Q: What does DFT-r2SCAN give for monoclinic La3Ni2Cu4 (space group C2/m)?
A: The imaginary part of the interband dielectric function at 0.5 eV is 46, the imaginary part of the interband dielectric function at 0.75 eV is 45, the imaginary part of the interband dielectric function at 1 eV is 37, the imaginary part of the interband dielectric function at 1.25 eV is 28, the imaginary part of the interband dielectric function at 1.5 eV is 24 and the imaginary part of the interband dielectric function at 2 eV is 17.